Calculated properties

We ran r2SCAN+rVV10 on HBr-treated bixbyite Y2O3(111) (bare before treatment, 4.6 HBr/nm² adsorbed) (1.94 nm² cell) (remark: a rebuilt layer, which a real surface needn't reach) and found that its Bader charge state (average net charge) of newly added H attached to 1 O is 0.59 e and its d(H-O), mean for added H bonded to 1 O is 0.968 Å.